First-principles data

Crystal & Functional & Remark & Result \\
\hline
crystalline NbTiN2 on an a-ZrO2 substrate, with 4.5 O/nm² at the interface & r2SCAN & a learned potential made the glass; this method failed its lab check & effective work function 4.680 eV \\
Ta2O5(100) [C2/c] on top of Pd(111) [Fm-3m] & r2SCAN+rVV10 & this method missed its lab check & bulk static εr of the film material along the surface normal 28.0; optical dielectric constant of the film's bulk crystal along the film normal 5.12 \\
NaHF2(11-20) [R-3m]/InBO3(10-11) [R-3c] heterointerface & r2SCAN+rVV10 with HSE06 band edges & - & VBM of NaHF2 relative to InBO3 -3.19 eV; CBM of NaHF2 relative to InBO3 1.46 eV \\
P-4m2 AlInAs2(100) [zincblende (110)] on I-42d ZnSnAs2(110) & r2SCAN+rVV10 & not checked against measurements & VBM of AlInAs2 relative to ZnSnAs2 -0.31 eV; CBM of AlInAs2 relative to ZnSnAs2 0.55 eV \\
AlGaAs2(112) [P-4m2] [zincblende (110)]/ZnSnAs2(110) [I-42d] heterointerface, fit 3 & r2SCAN+rVV10 with HSE06 band edges & not checked against measurements & VBM of AlGaAs2 relative to ZnSnAs2 -0.42 eV; CBM of AlGaAs2 relative to ZnSnAs2 0.68 eV \\
La2SiO5(100) [P2_1/c] on top of Fe(110) [Im-3m] & r2SCAN+rVV10 & this method missed its lab check & bulk static εr of the film material along the surface normal 13.4; optical dielectric constant of the film's bulk crystal along the film normal 3.68 \\
InAlP2(001) contacted by YB2 & r2SCAN & - & specific interfacial energy 0.09 J m-2 \\
Mn5Ge3(10-10) [P6_3/mcm] on top of BeSe(110) [F-43m] & r2SCAN+rVV10 & this method failed a lab check: work of separation & W_sep 0.55 J m-2 \\
Co2Si(100) [Pnma] on top of AgGaTe2(110) [I-42d] & r2SCAN+rVV10 & - & shortest interatomic distance across the interface 2.32 Å; interface dipole -0.48 eV \\
As2Te3(201) [C2/m]/InGaSb2(001) [P-4m2] [zincblende (100)] heterointerface & r2SCAN+rVV10 with HSE06 band edges & - & VBM of As2Te3 relative to InGaSb2 -0.75 eV; CBM of As2Te3 relative to InGaSb2 -0.20 eV \\
CuF(OH) in bilayer form & r2SCAN+rVV10 & - & work of separation W_sep 0.961 J m-2; shear-mode force constant per unit area 21.9 GPa/nm; interlayer gap measured between outermost atom centers 1.012 Å \\
SrF2(111) [Fm-3m] on top of single-layer MoTe2 & r2SCAN+rVV10 & an idealized interface; this method failed its lab check & frozen-ion A/C of the interface 9.5 m²/F; frozen-ion interfacial contribution to the equivalent oxide thickness 3.3 Å \\